Calculated properties

At the r2SCAN level, BeZn₂CdS₄ (space group P4̄2m, No. 111) (with the lattice vectors of BeZn₂CdSe₄) shows a static permittivity of 11.4.
According to PBEsol, Rb₂Li₂ThO₄ (space group C2/m, No. 12) (ε_biax = +0.75% in the (010) plane) has a static permittivity of 14.2.
At the PBEsol level, barium zirconium oxide (space group I4/mcm, No. 140) shows a static permittivity of 55.7. In experiments on BaZrO3 (Pm-3m), the static permittivity is 43 (ceramic, at 1 MHz).
At the PBEsol level, wurtz-kesterite CZSiS (under uniaxial strain of -1% in the [100] direction) shows a static permittivity of 9.6.